formula & system & method & remark & Arrhenius E$_{des}$ for intact molecular desorption at 250 °C [eV] & common logarithm of k$_{des}$ in s⁻¹ for the molecularly adsorbed species leaving intact at 150 °C & common logarithm of k$_{des}$ in s⁻¹ for the molecularly adsorbed species leaving intact at 250 °C & common logarithm of k$_{des}$ in s⁻¹ for the molecularly adsorbed species leaving intact at 350 °C \\
\hline
amorphous SiO2 with 4.1 OH per nm² & Mo(CO)6 adsorbed on a full inhibitor layer of trimethoxy(phenyl)silane (bound by SiPh(OMe)3 + H* → SiC8H11O2* + CH4O; 2.1 per nm²), 1.45 nm² cell & transition-state theory on rev-vdW-DF2//r2SCAN+rVV10 & not checked against measurements; one patch of a glass that a learned potential made; the slab has a lower form; with estimated vibrations & 0.42 & 11.4 & 12.4 & 13.0 \\